DFT results

r2SCAN run on trigonal ScPtZn (space group P31m), neutral C interstitial defect (Cᵢ), cell size N_atoms = 27 finished: maximum atomic displacement in the host lattice = 0.252 angstrom
r2SCAN run on body-centered cubic strontium, neutral O interstitial defect (Oᵢ), cell size N_atoms = 32 finished: maximum atomic displacement in the host lattice = 0.345 angstrom
r2SCAN run on monoclinic Ag₂HgSiSe₂Te₂ (space group C2), neutral Ag self-interstitial (Agᵢ), cell size N_atoms = 32 finished: maximum atomic displacement in the host lattice = 0.688 angstrom
r2SCAN run on rhombohedral V₂Mo₂Al₃ (space group R3̄m), neutral Mo vacancy defect (Va_Mo), cell size N_atoms = 28 finished: maximum atomic displacement in the host lattice = 0.097 angstrom